Computed values

HSE06 gives Pd3Na6TeS5 (space group Cm) a calculated band gap of 0.91 eV.

r²SCAN predicts that Na2Li2NbO4 (space group P2/c) has a cell volume per atom of 12.1 Å3/atom.

Boltzmann transport with scattering in proportion to the density of states (r2SCAN's bands fitted to HSE06's, with spin-orbit coupling) predicts that PbSr2BaTe4 (space group Cmmm) (temperature: 600, bands: hse06, doping: 21) has an n-type Seebeck coefficient S (n = 10²¹ cm⁻³, T = 600 K, τ⁻¹ ∝ DOS) of -9 μV K⁻¹ and a p-type Seebeck coefficient S (p = 10²¹ cm⁻³, T = 600 K, τ⁻¹ ∝ DOS) of 76 μV K⁻¹.

r²SCAN predicts that W5Nb4La4O27 (space group P4/mmm) has a maximum on-site magnetic moment of 0.53 μB, a magnetization of 0.00 T, an absolute DOS spin polarization at E_F of 0.00 % and an energy gain of the FM state over the most stable alternative spin configuration of -33.1 meV per magnetic atom.

r2SCAN+rVV10 predicts that Ru2TiSb (space group I4/mmm) (remark: the magnetic order is undecided) has a magnetic moment per atom of 0.24 Bohr magnetons per atom.

GW (G0W0@r2SCAN) gives Au2CaO4 (space group I41/a) (start: r²SCAN) a calculated band gap of 3.48 eV.

r2SCAN+U predicts that NiHgO2 (space group R-3m) (temperature: 300) (remark: without scattering by spins) has a largest principal value of the r2SCAN+U BTE lattice thermal conductivity tensor at room temperature of 29.59 W/m-K, a κ_l,avg (300 K, isotopically pure, BTE, r²SCAN+U) of 21.88 W/m-K, a κ_L along a at room temperature (BTE, r2SCAN+U) of 17.25 W/m-K, a b-axis lattice thermal conductivity κ_l at room temperature from Boltzmann transport theory at the r²SCAN+U level of 17.25 W/m-K and a r²SCAN+U Boltzmann transport lattice thermal conductivity κ_lat along [001] at room temperature of 29.59 W/m-K.

r²SCAN gives the (131) surface of beta-FeP4 (space group C2/c) (no spin) a work function Φ of 5.25 eV.

r2SCAN+rVV10 predicts that BiInCs2 (space group I41cd) has a shear modulus of elasticity of 7 GPa and a Young modulus of 17 GPa.

r2SCAN+rVV10 gives Ga3Cd2Sr3KGe18 (space group R3) a calculated density of 5.39 g/cm3, an energy above the convex hull of competing phases of 59 meV/atom and an atomization energy per atom of 3.61 eV per atom.

r²SCAN predicts that ScMgRuSb (space group F-43m) has a shear modulus of elasticity of 25 GPa and a Young modulus of 70 GPa.

r²SCAN gives TaGaO4 (space group Pnc2) a magnetic moment per atom of 0.00 Bohr magnetons per atom.

r2SCAN+rVV10 gives TiLaSiO4N (space group Cc) an atomization energy per atom of 6.87 eV per atom.

phonons alone in r2SCAN, at 300 K predicts that Nb2TiB4 (space group Immm) has an electronic mean free path ℓ at room temperature calculated with r²SCAN of 20.3 nm.

r²SCAN predicts that Sc4AsSe3 (space group P-3m1) (spin-orbit: if heavy) has a 300 K resistivity of 8-nm-wide square nanowires from r2SCAN, corrected for spin-orbit interaction where applicable of 40.5 μΩ cm.

Boltzmann equation in r2SCAN predicts that MoTlBr4 (space group P21/c) (temperature: 300) has an average frequency-normalised phonon broadening at room temperature at the r2SCAN level of 7.8 % and a wave-like tunneling fraction of the lattice thermal conductivity at room temperature calculated with r2SCAN of 54 %.

r²SCAN gives CeHf7O16 (space group P1) (temperature: 300) a κ_L along c at room temperature (r2SCAN-BTE) of 6.19 W/m-K.

HSE06 predicts that (NO)(PF6) (space group R3) has a calculated band gap of 4.23 eV.

Boltzmann equation in PET-MAD, on a structure that the potential relaxed and DFT didn't gives MgW6O12 (space group R-3) (temperature: 300, grain: 50) a MLIP-BTE ⟨κ_lat⟩ at room temperature of 14.50 W/m-K, a κ_L along the highest-κ_L direction (BTE, MLIP, 300 K) of 14.92 W/m-K, a lattice contribution to the thermal conductivity at room temperature, minimized over direction (Boltzmann equation, ML interatomic potential) of 13.66 W/m-K, a MLIP-based Boltzmann-transport lattice thermal conductivity anisotropy (highest/lowest direction) at room temperature of 1.09, a mean lattice contribution to the thermal conductivity at room temperature with all elements monoisotopic (Boltzmann equation, machine-learnt potential) of 14.60 W/m-K and an average phonon linewidth as a percentage of frequency at room temperature from a BTE calculation with a machine learning potential (MLP) of 1.15 %.

r2SCAN+rVV10 gives Cd3SeS2 (space group I4/mmm) a ΔE_f of -0.71 eV per atom.

HSE06 predicts that K2MgFe(CN)6 (space group P21/c) has a calculated band gap of 6.06 eV.

Meep, on r2SCAN+U with the gap of HSE06 gives brannerite-type V2CdO6 an extinction ratio of the wire grid at 193 nm of 43.5 dB and a 193 nm transmittance as a wire-grid polarizer of 29 %.

r²SCAN predicts that CaWB4 (space group Pbam) has a calculated density of 7.02 g/cm3, an energy above the convex hull of competing phases of 49 meV/atom, an atomization energy per atom of 6.18 eV per atom and a Fermi-level density of states of 0.08 per eV per atom.

HSE06 gives Cd4Sb3As (space group P21) a calculated lowest direct bandgap of 0.77 eV.

Meep, on r2SCAN with the gap of HSE06 predicts that MgAg2GeTe4 (space group I-4) has an extinction ratio of the wire grid at 248 nm of 39.2 dB and a 248 nm transmittance as a wire-grid polarizer of 43 %.

a learned potential, on a structure that the potential relaxed and DFT didn't gives SrBaSb2 (space group Ibam) a volume of the MLFF-optimized structure without DFT optimization of 33.73 Å3/atom, an energy of formation ΔE_f from a machine-learned interatomic potential at the geometry optimized with that potential rather than DFT of -1.039 eV per atom and a ML-potential decomposition energy (negative if stable, structure relaxed by the potential and not by DFT) of 110 meV/atom.

HSE06 gives Al2Ga3La3O12 (space group Ia-3d) a calculated lowest direct bandgap of 5.02 eV and a bandgap calculated with spin–orbit coupling (SOC) of 5.02 eV.

r²SCAN predicts that GaN (space group P42/mnm) has a phonon thermal conductivity κ_ph in the direction where it is highest, from the Boltzmann equation with r2SCAN at room temperature of 182.74 W/m-K.

Meep, on r2SCAN+rVV10 with the gap of G0W0@r2SCAN predicts that chalcopyrite GaLiTe2 (gap: G0W0, wavelength: 248, period: 100, width: 30, height: 150) has an extinction ratio of the wire grid at 248 nm of 44.6 dB and a 248 nm transmittance as a wire-grid polarizer of 38 %.

r2SCAN+rVV10 gives GaZnCu2Si2P3S3 (space group P31) a B_0 of 95 GPa.

phonons at Γ and the response to a field (r2SCAN+rVV10) gives PdBa4P2 (space group I-42d) (temperature: 600, bands: hse06, carriers: electrons, doping: 19) an ε_s (AMSET input) of 27.0 and a ħω_po of 22 meV.

r²SCAN predicts that MoVTi2C4 (space group R-3m) has a calculated density of 6.14 g/cm3, an atomization energy per atom of 6.90 eV per atom and a Fermi-level density of states of 0.409 per eV per atom.